First-principles data

compound & symmetry & case & theory & result \\
\hline
cubic Na4Li8Sn3Sb & Pm-3m & - & DFT (r2SCAN) & polarization-dependent reflectance difference (633 nm) 0 points; imaginary part of the interband dielectric function averaged over 800–2500 nm 10.6; average 700–1350 nm optical absorption per particle volume for a small spherical nanoparticle in water 29.1 μm² per μm³; average 400–700 nm optical absorption per particle volume for a small spherical nanoparticle in water 4.3 μm² per μm³ \\
monoclinic Sr3Ag8TiNb3O13 & C2 & wavelength: 633, thickness: 10 & r²SCAN+rVV10 & polarization-dependent reflectance difference (633 nm) 9 points \\
Y2ON & I41/amd & - & DFT (r2SCAN) & polarization-dependent reflectance difference (633 nm) 5 points; imaginary part of the interband dielectric function averaged over 800–2500 nm 4.8; average 700–1350 nm optical absorption per particle volume for a small spherical nanoparticle in water 3.4 μm² per μm³; average 400–700 nm optical absorption per particle volume for a small spherical nanoparticle in water 57.9 μm² per μm³ \\
orthorhombic Ca3Sc4O8 & Cmcm & - & DFT (r2SCAN) & polarization-dependent reflectance difference (633 nm) 10 points; imaginary part of the interband dielectric function averaged over 800–2500 nm 7.0; average 700–1350 nm optical absorption per particle volume for a small spherical nanoparticle in water 35.2 μm² per μm³; average 400–700 nm optical absorption per particle volume for a small spherical nanoparticle in water 9.1 μm² per μm³ \\
Sr2LaO3 & P-3m1 & - & DFT (r2SCAN) & polarization-dependent reflectance difference (633 nm) 11 points; imaginary part of the interband dielectric function averaged over 800–2500 nm 3.8; average 700–1350 nm optical absorption per particle volume for a small spherical nanoparticle in water 29.0 μm² per μm³; average 400–700 nm optical absorption per particle volume for a small spherical nanoparticle in water 19.5 μm² per μm³ \\
LuMgHf2N4 & Imma & - & DFT (r2SCAN) & polarization-dependent reflectance difference (633 nm) 5 points; imaginary part of the interband dielectric function averaged over 800–2500 nm 1.1; average 700–1350 nm optical absorption per particle volume for a small spherical nanoparticle in water 35.5 μm² per μm³; average 400–700 nm optical absorption per particle volume for a small spherical nanoparticle in water 4.8 μm² per μm³ \\
cubic Sc3HfN4 & Pm-3m & wavelength: 633, thickness: 10 & DFT (r2SCAN) & polarization-dependent reflectance difference (633 nm) 0 points \\
Sc7O2N5 & Immm & - & DFT (r2SCAN) & polarization-dependent reflectance difference (633 nm) 8 points; imaginary part of the interband dielectric function averaged over 800–2500 nm 1.5; average 700–1350 nm optical absorption per particle volume for a small spherical nanoparticle in water 39.3 μm² per μm³; average 400–700 nm optical absorption per particle volume for a small spherical nanoparticle in water 6.2 μm² per μm³ \\
rhombohedral ZnSc8Ti9N18 & R3m & - & DFT (r2SCAN) & polarization-dependent reflectance difference (633 nm) 11 points; imaginary part of the interband dielectric function averaged over 800–2500 nm 6.1; average 700–1350 nm optical absorption per particle volume for a small spherical nanoparticle in water 22.9 μm² per μm³; average 400–700 nm optical absorption per particle volume for a small spherical nanoparticle in water 15.5 μm² per μm³ \\
tetragonal CuZnSe2 & P-4m2 & - & DFT (r2SCAN) & polarization-dependent reflectance difference (633 nm) 11 points; imaginary part of the interband dielectric function averaged over 800–2500 nm 18.0; average 700–1350 nm optical absorption per particle volume for a small spherical nanoparticle in water 29.6 μm² per μm³; average 400–700 nm optical absorption per particle volume for a small spherical nanoparticle in water 9.5 μm² per μm³ \\
rhombohedral La2Y2O5 & R-3m & - & DFT (r2SCAN) & polarization-dependent reflectance difference (633 nm) 11 points; imaginary part of the interband dielectric function averaged over 800–2500 nm 11.1; average 700–1350 nm optical absorption per particle volume for a small spherical nanoparticle in water 16.2 μm² per μm³; average 400–700 nm optical absorption per particle volume for a small spherical nanoparticle in water 27.8 μm² per μm³ \\
tetragonal ZnTi4N5 & I4/m & - & DFT (r2SCAN) & polarization-dependent reflectance difference (633 nm) 18 points; redness minus yellowness (a* − b*) 21 \\
half-Heusler MnPtSn & F-43m & - & DFT (r2SCAN) & polarization-dependent reflectance difference (633 nm) 0 points \\
tetragonal Nb2WO6 & P42/mnm & - & DFT (r2SCAN) & polarization-dependent reflectance difference (633 nm) 46 points \\
orthorhombic perovskite SrNbO3 & - & - & DFT (r2SCAN) & polarization-dependent reflectance difference (633 nm) 6 points \\
cubic LiMgIrSn & F-43m & - & r²SCAN+rVV10 & polarization-dependent reflectance difference (633 nm) 0 points; redness minus yellowness (a* − b*) -2.0 \\